First-principles data

Formula & Space group & Functional & Result & measured \\
\hline
Cs2TeI6 & Fm-3m & PBE & density 4.345 g/cm3; mean nearest-neighbor separation 3.262 Å; length of lattice vector a 12.09 Å; mean bond length between the Te site and its 6 nearest neighbours 2.973 Å & density = 4.7 g/cm³ (cubic), a = 11.72 Å (cubic) \\
MoTiN2 & P3m1 & PBE & density 7.175 g/cm3; mean nearest-neighbor separation 2.149 Å; length of lattice vector a 2.875 Å; unit-cell edge length c 22.23 Å & - \\